a free-standing (-101) film of 8 cation layers cut from monoclinic (P21/c) Hf0.5Zr0.5O2 (Hf and Zr in alternate planes, with 1 HF taken up on each face per 35 Å² cell) was studied in r2SCAN+rVV10 (remark: not checked against measurements), where its average bond length d of surface F atoms with 1 cation neighbor equals 1.92 Å, its average Bader charge of surface F bonded to 1 cation equals -0.71 e, its mean bond length of surface oxygen with 3 cation neighbours equals 2.10 Å, its average q_Bader of surface O bound to 3 cations equals -1.31 e, its average metal–OH bond length of surface μ_2-OH equals 2.18 Å and its average Bader charge of surface OH bonded to 2 cations equals -0.68 e.
Within r2SCAN+rVV10, an isolated slab with 6 metal-atom layers built from bulk P21/c ZrO2 in the (100) orientation (with 2 HF taken up on each face per 28 Å² cell) (remark: not checked against measurements) is found to have an average bond length d of surface F atoms with 1 cation neighbor of 1.94 Å, an average Bader charge of surface F bonded to 1 cation of -0.71 e, a mean bond length of surface oxygen with 4 cation neighbours of 2.19 Å, an average q_Bader of surface O bound to 4 cations of -1.35 e, an average metal–OH bond length of surface μ_2-OH of 2.15 Å and an average Bader charge of surface OH bonded to 2 cations of -0.66 e.